When the point defect B_C in SnSi3C4 (P-43m, #215) (1 out of 16) is calculated with r²SCAN, the net μ_spin per cell is 0.999 μ_B and the largest single-site spin moment (m_max) is 0.211 μ_B.
When a neutral Al interstitial in wurtzite AlN (P63mc) (under -1.5% of biaxial strain in the (0001) plane, 36-atom cell) is calculated with PBE (remark: doubtful: the moment doesn't fit the electron count, so bands are partly filled on this k-mesh), the net μ_spin per cell is 0.704 μ_B and the largest single-site spin moment (m_max) is 0.031 μ_B.
When the point defect Al_Sn (next to 3 Se) in Sn2SSe (Pmn21, #31) (12.5% Al doping) is calculated with rVV10, the net μ_spin per cell is 1 μ_B and the largest single-site spin moment (m_max) is 0.189 μ_B.
When P substituting for Se (next to 3 Sc) in Pb2Sc2Se5 (P-3m1) (1 in 20) is calculated with rev-vdW-DF2 (remark: doubtful: the moment doesn't fit the electron count, so bands are partly filled on this k-mesh), the net μ_spin per cell is 0.782 μ_B and the largest single-site spin moment (m_max) is 0.208 μ_B.
We ran PBEsol on the neutral point defect V_S in NbTl3S2Se2 (Fmm2, #42) (32 atoms/cell) and found that its net μ_spin per cell is 2 μ_B and its largest single-site spin moment (m_max) is 1.416 μ_B.
When the point defect B_C (site 1 of 6) in SnSi5C6 (P3m1, #156) (1 out of 18) is calculated with HSE06 (remark: doubtful), the net μ_spin per cell is 0.109 μ_B and the largest single-site spin moment (m_max) is 0.021 μ_B.
We ran PBE on the neutral point defect V_Mn in pyrochlore Mn2In2O7 (44 atoms/cell) and found that its net μ_spin per cell is 17 μ_B and its largest single-site spin moment (m_max) is 2.759 μ_B.
We ran r2SCAN+D3(BJ) on the point defect S_Cl in beta-ZrNCl (1 out of 8) and found that its net μ_spin per cell is 0.943 μ_B and its largest single-site spin moment (m_max) is 0.203 μ_B.
We ran LDA on the neutral point defect V_Sn in SnSiO4 (Cmmm, #65) (24-atom supercell at +2% (001) epitaxial strain, {001} in tetragonal indexing) (remark: doubtful: the moment doesn't fit the electron count, so bands are partly filled on this k-mesh) and found that its net μ_spin per cell is 2.566 μ_B and its largest single-site spin moment (m_max) is 0.692 μ_B.
We ran PBE on the point defect Ga_Si (site 1 of 2) in HfSiC2 (P3m1, #156) (12.5% Ga doping) (remark: doubtful: the moment doesn't fit the electron count, so bands are partly filled on this k-mesh) and found that its net μ_spin per cell is 0.804 μ_B and its largest single-site spin moment (m_max) is 0.099 μ_B.
When the point defect C_N (site 1 of 6) in Al6ZnSiN8 (Pm, #6) (1 out of 16) is calculated with PBE, the net μ_spin per cell is 1 μ_B and the largest single-site spin moment (m_max) is 0.311 μ_B.
We ran r2SCAN+D3(BJ) on the neutral point defect V_Al in Al3GaMg2O8 (R-3m, #166) (28 atoms/cell) and found that its net μ_spin per cell is 3 μ_B and its largest single-site spin moment (m_max) is 0.489 μ_B.